DFT results

r²SCAN+rVV10 predicts that rhombohedral GaSi₂HS in R3m has a nearest-neighbour bond length d(Si–H) of 1.49 Å, a shortest Si–Si distance of 2.30 Å and a nearest-neighbour bond length d(Ga–S) of 2.38 Å.

r²SCAN+rVV10 predicts that Y6PdTe5 in C2/m has a nearest-neighbour bond length d(Y–Pd) of 2.78 Å and a nearest-neighbour bond length d(Y–Te) of 3.08 Å.

r²SCAN+rVV10 gives monoclinic TlAgZrSe₃ in P2₁/m a nearest-neighbour bond length d(Ag–Se) of 2.60 Å, a nearest-neighbour bond length d(Zr–Se) of 2.65 Å and a nearest-neighbour bond length d(Tl–Se) of 3.26 Å.

r²SCAN+U gives monoclinic Cu₅Cr₂O₂(PO₄)₄ in C2 a nearest-neighbour bond length d(P–O) of 1.50 Å, a nearest-neighbour bond length d(Cu–O) of 1.88 Å and a nearest-neighbour bond length d(Cr–O) of 1.90 Å.

r²SCAN+rVV10 predicts that triclinic C₇H₉Cl₄Hg₂NO in P1̄ has a nearest-neighbour bond length d(H–O) of 0.97 Å, a nearest-neighbour bond length d(H–C) of 1.08 Å, a nearest-neighbour bond length d(N–C) of 1.34 Å, a nearest-neighbour bond length d(N–Hg) of 2.15 Å, a nearest-neighbour bond length d(H–Cl) of 2.24 Å and a nearest-neighbour bond length d(Hg–Cl) of 2.34 Å.

r²SCAN+rVV10 gives monoclinic Sr₅AlI₅ in C2/m a nearest-neighbour bond length d(Sr–Al) of 3.10 Å and a nearest-neighbour bond length d(Sr–I) of 3.34 Å.

r²SCAN gives Fe3Ni2Ir4 in C2/m a nearest-neighbour bond length d(Fe–Ni) of 2.52 Å and a nearest-neighbour bond length d(Fe–Ir) of 2.58 Å.

r²SCAN predicts that tetragonal Pt₃AgGa₂ in P4/mmm has a nearest-neighbour bond length d(Pt–Ga) of 2.58 Å and a shortest Ag–Ag distance of 2.87 Å.

r²SCAN gives MnNi4Cu3 in P2/c a shortest Ni–Ni distance of 2.45 Å, a nearest-neighbour bond length d(Ni–Cu) of 2.46 Å and a nearest-neighbour bond length d(Mn–Ni) of 2.47 Å.

r²SCAN predicts that hexagonal BaNi₃Au₂ in P6/mmm has a nearest-neighbour bond length d(Ni–Au) of 2.60 Å and a nearest-neighbour bond length d(Ba–Au) of 3.17 Å.

r²SCAN+rVV10 gives C6H16Cl6HfN2S2 in P21/c a nearest-neighbour bond length d(H–C) of 1.09 Å, a nearest-neighbour bond length d(N–C) of 1.29 Å, a nearest-neighbour bond length d(H–S) of 1.36 Å, a nearest-neighbour bond length d(H–Cl) of 2.33 Å and a nearest-neighbour bond length d(Hf–Cl) of 2.45 Å.

r²SCAN predicts that tetragonal Ca₂AlNbO₆ in I4/m has a nearest-neighbour bond length d(Al–O) of 1.89 Å, a nearest-neighbour bond length d(Nb–O) of 1.97 Å and a nearest-neighbour bond length d(Ca–O) of 2.44 Å.

r²SCAN+U predicts that monoclinic MgMo₂O₄ in Cm has a nearest-neighbour bond length d(Mg–O) of 1.94 Å and a nearest-neighbour bond length d(Mo–O) of 2.05 Å.

r²SCAN predicts that hexagonal Hf₄C₂SbAs in P6̄m2 has a nearest-neighbour bond length d(Hf–C) of 2.31 Å, a nearest-neighbour bond length d(Hf–As) of 2.72 Å and a nearest-neighbour bond length d(Hf–Sb) of 2.99 Å.

r²SCAN gives BaTm2CuO5 in Pnma a nearest-neighbour bond length d(Cu–O) of 1.97 Å, a nearest-neighbour bond length d(Tm–O) of 2.23 Å and a nearest-neighbour bond length d(Ba–O) of 2.61 Å.

r²SCAN+rVV10 gives hexagonal GdYH₂I₄ in P6̄m2 a nearest-neighbour bond length d(Gd–H) of 2.31 Å, a nearest-neighbour bond length d(Y–H) of 2.31 Å, a nearest-neighbour bond length d(Y–I) of 3.13 Å and a nearest-neighbour bond length d(Gd–I) of 3.14 Å.

r²SCAN gives hexagonal Mg₁₄ZnSb in P6̄m2 a nearest-neighbour bond length d(Mg–Zn) of 3.08 Å, a shortest Mg–Mg distance of 3.09 Å and a nearest-neighbour bond length d(Mg–Sb) of 3.14 Å.

r²SCAN gives Yb2Ga in Pnma a nearest-neighbour bond length d(Yb–Ga) of 2.99 Å.

r²SCAN predicts that orthorhombic EuPdIn in Pnma has a nearest-neighbour bond length d(Pd–In) of 2.82 Å and a nearest-neighbour bond length d(Eu–Pd) of 3.10 Å.

r²SCAN predicts that trigonal Tl₃Hg₂ZnF₉ in P3̄m1 has a nearest-neighbour bond length d(Zn–F) of 2.01 Å, a nearest-neighbour bond length d(Hg–F) of 2.27 Å and a nearest-neighbour bond length d(Tl–F) of 3.00 Å.

r²SCAN gives tetragonal Ca₂RuRh₃Si₄ in P4̄m2 a nearest-neighbour bond length d(Rh–Si) of 2.36 Å, a nearest-neighbour bond length d(Ru–Si) of 2.36 Å and a nearest-neighbour bond length d(Ca–Si) of 3.17 Å.

r²SCAN+rVV10 predicts that triclinic PdTeCl₂ in P1̄ has a nearest-neighbour bond length d(Pd–Cl) of 2.45 Å and a nearest-neighbour bond length d(Te–Cl) of 2.46 Å.

r²SCAN+rVV10 predicts that C22H18CuN10O14S4 in P-1 has a nearest-neighbour bond length d(C–H) of 1.08 Å, a nearest-neighbour bond length d(O–N) of 1.22 Å, a nearest-neighbour bond length d(C–O) of 1.26 Å, a nearest-neighbour bond length d(C–N) of 1.30 Å, a shortest C–C distance of 1.37 Å and a nearest-neighbour bond length d(C–S) of 1.72 Å.

r²SCAN+U gives orthorhombic Ni₂Mn₃O₈ in Pmn2₁ a nearest-neighbour bond length d(Mn–O) of 1.83 Å and a nearest-neighbour bond length d(Ni–O) of 1.89 Å.